Formula; Theory; Remark; D(0 K) [eV]
GeI4⁺(g) dissociating from its rearranged geometry to GeI3⁺(g) and I(g); ωB97M-V//ωB97X-D3(BJ); not checked against measurements; 0.71
gas-phase dissociation TeMe(CF3)⁻ → TeMe + CF3⁻; ωB97M-V//ωB97X-D3(BJ); not checked against measurements; 0.87
the gas-phase dissociation IrF2⁺ → IrF + F⁺; ωB97M-V//ωB97X-D3(BJ); not checked against measurements; 11.64
gas-phase dissociation SiH(NMe2)⁻ → Si(NMe2) + H⁻; ωB97M-V//ωB97X-D3(BJ); "not checked against measurements; more diffuse functions might bind the anion more; the ion is at best metastable"; 2.48
the gas-phase dissociation ReO2F3⁺ → ReOF3 + O⁺; ωB97M-V//ωB97X-D3(BJ); not checked against measurements; 6.38
the gas-phase dissociation SiF3(NH2)⁻ → SiF3⁻ + NH2; ωB97M-V//ωB97X-D3(BJ); "not checked against measurements; the ion is at best metastable; a dipole-bound anion wouldn't show in this basis"; 1.76
HfCl2⁺ formation from gaseous HfOCl2⁺ by neutral loss of O; ωB97M-V//ωB97X-D3(BJ); not checked against measurements; 4.46
F⁻ formation from gas-phase TiF4(AsH3)⁻ by neutral loss of TiF3(AsH3); ωB97M-V//ωB97X-D3(BJ); not checked against measurements; 3.86
the gas-phase dissociation BCl2(AsH3)⁻ → BCl2⁻ + AsH3; ωB97M-V//ωB97X-D3(BJ); not checked against measurements; 0.22
gas-phase dissociation BCl3(PMe3)⁺ (in loosely held pieces) → BCl3 + PMe3⁺; ωB97M-V//ωB97X-D3(BJ); not checked against measurements; 0.25
Cl⁻ formation from gas-phase MoOCl2⁻ by neutral loss of MoOCl; ωB97M-V//ωB97X-D3(BJ); not checked against measurements; 3.03
cleavage of free TiCl2Br2⁺ into TiClBr2 and Cl with the charge retained on the Cl fragment; ωB97M-V//ωB97X-D3(BJ); not checked against measurements; 6.15